Computed values

Crystal & Theory & Remark & Vacuum work function of the separated metal slab [eV] & W$_{sep}$ (unrelaxed) [J/m2] \\
\hline
NiPd/ZrO$_2$ & r²SCAN & a learned potential made the glass & 4.58 & 1.54 \\
Ti$_3$Sb/Al$_2$O$_3$ & r²SCAN & a learned potential made the glass & 3.79 & 1.12 \\
Cd$_3$Au/Al$_2$O$_3$ & r²SCAN & a learned potential made the glass & 3.88 & 0.664 \\
Be$_3$Zr/HfO$_2$ & r²SCAN & a learned potential made the glass & 3.76 & 3.28 \\